Simulation summary

formula, space group, case, functional, result
C10H8N2S, P-1, at 3 GPa, HISS, computed E_g (direct) 4.428 eV; hole effective mass (harmonic mean over directions) 2.244 m_0
LaScGeN2O2, P3m1, -, DFT-r2SCAN, computed E_g (direct) 1.991 eV
C6Cl2N4S2, P21/c, at 6 GPa, HSE06+D3, computed E_g (direct) 1.758 eV
hafnium germanate, Cmmm, -, DFT-r2SCAN, computed E_g (direct) 2.259 eV
C4H6I2N2Zn, Cmcm, at 4 GPa, MS1, computed E_g (direct) 3.897 eV
Ag2AlGaSTe3, P1, -, DFT (LDA), computed E_g (direct) 0.745 eV
ScAlN2, Cm, -, B3LYP, computed E_g (direct) 2.241 eV
silicon monotelluride, C2, "+1% uniaxial strain along [100], other dimensions held", HSE06+D3, computed E_g (direct) 1.117 eV; E_strained − E_unstrained 0.751 meV/atom; uniaxial normal stress (compression negative) 0.382 GPa